When wurtzite AlN co-doped with Ca (16.7% of cation sites) and Ti (16.7% of cation sites) ((0001) thin film under +3% biaxial strain, one quasirandom Al₃₂Ca₈Ti₈N₄₈ supercell) is calculated with r2SCAN+rVV10, the crystal volume per cation-sublattice site is 23.99 Å^3, the unit-cell c/a ratio is 1.477, the average internal structural parameter u is 0.4004 and the average in-plane normal stress, (σ_1 + σ_2)/2, tension positive is 8.5 GPa.
When wurtzite AlN with Li on 4.17% of the cation sites and V on 4.17% of the cation sites (stress-free, one quasi-random Al44Li2V2N48 cell, lowest unconstrained path found for polarization reversal in 48 formula units) is calculated with r2SCAN+rVV10, the saddle-point volume per cation site is 21.32 Å^3, the transition-state c/a ratio is 1.618 and the computed electronic band gap (at the transition state) is 1.06 eV.
We ran r2SCAN+rVV10 on the layered hexagonal polymorph of AlN (kept unbuckled) with boron on 8.33% of all metal sites and every other basal plane left dopant-free (Al₄₄B₄N₄₈ supercell, cell shape and volume relaxed to zero stress) and found that its crystal volume per cation-sublattice site is 19.01 Å^3 and its unit-cell c/a ratio is 1.305.
When Ca-doped monoclinic Hf₀.₅Zr₀.₅O₂ (P21/c) with Ca on 3.12% of cation sites and charge-compensating vacancies on 1.56% of O sites (ε_xx = ε_yy = -1% referred to the polar phase's (111) plane, this phase's own lowest-energy orientation, one SQS realization, Zr₁₆Hf₁₅CaO₆₃) is calculated with r2SCAN+rVV10 (remark: the monoclinic phase is strongly distorted), the crystal volume per cation-sublattice site is 34.89 Å^3 and the average in-plane normal stress, (σ_1 + σ_2)/2, tension positive is 0.2 GPa.
When non-polar orthorhombic (Pbcn) HfO2 with Al on 6.25% of the cation sites and compensating vacancies on 1.56% of the O sites (clamped to the polar phase's (111) plane at +1% biaxial strain, in its own lowest orientation, one quasi-random Hf30Al2O63 cell) is calculated with r2SCAN+rVV10, the crystal volume per cation-sublattice site is 34.88 Å^3 and the average in-plane normal stress, (σ_1 + σ_2)/2, tension positive is 0.6 GPa.
When polar orthorhombic (Pca21) ZrO2 ((001) film at +2% biaxial strain, uniform polarization reversal through the tetragonal structure) is calculated with r2SCAN+rVV10, the saddle-point volume per cation site is 34.98 Å^3 and the computed electronic band gap (at the transition state) is 4.67 eV.
We ran r2SCAN+rVV10 on wz-AlN with a cation-site Sc concentration of 8.33% ((0001) film biaxially strained by -1%, one Al₄₄Sc₄N₄₈ SQS, P reversal in 48 f.u., lowest path found, path unconstrained) and found that its saddle-point volume per cation site is 21.41 Å^3, its transition-state c/a ratio is 1.643 and its computed electronic band gap (at the transition state) is 4.30 eV.
We ran r2SCAN+rVV10 on Zn-doped Pbcn HfO₂ (9.38 cat.% Zn) with compensating O vacancies on 4.69% of O sites (fully relaxed, single Hf₂₉Zn₃O₆₁ SQS) and found that its crystal volume per cation-sublattice site is 36.20 Å^3.
We ran r2SCAN+rVV10 on Ge-substituted Pbca Hf₀.₅Zr₀.₅O₂ (antipolar orthorhombic), Ge/(all cations) = 6.25% (ε_xx = ε_yy = +3% referred to the polar phase's (001) plane, this phase's own lowest-energy orientation, one SQS realization, Hf₁₅Zr₁₅Ge₂O₆₄) and found that its crystal volume per cation-sublattice site is 34.24 Å^3 and its average in-plane normal stress, (σ_1 + σ_2)/2, tension positive is 12.1 GPa.
When polar orthorhombic (Pca21) ZrO2 with La on 3.12% of the cation sites, Al on 3.12% of the cation sites and compensating vacancies on 1.56% of the O sites (stress-free, one quasi-random Zr30LaAlO63 cell) is calculated with r2SCAN+rVV10, the crystal volume per cation-sublattice site is 33.91 Å^3 and the mean polar displacement of the anions from their fluorite sites is 0.281 Å.
We ran r2SCAN+rVV10 on wz-AlN with a cation-site Cr concentration of 8.33% (fully relaxed, one Al₄₄Cr₄N₄₈ SQS, lowest unconstrained polarization switching pathway found for 48 f.u.) and found that its saddle-point volume per cation site is 21.38 Å^3, its transition-state c/a ratio is 1.613 and its computed electronic band gap (at the transition state) is 0.39 eV.
We ran r2SCAN+rVV10 on wz-GaN with a cation-site Gd concentration of 8.33% ((0001) thin film under +3% biaxial strain, one quasirandom Ga₄₄Gd₄N₄₈ supercell) and found that its crystal volume per cation-sublattice site is 24.62 Å^3, its unit-cell c/a ratio is 1.537, its average internal structural parameter u is 0.3878 and its average in-plane normal stress, (σ_1 + σ_2)/2, tension positive is 10.4 GPa.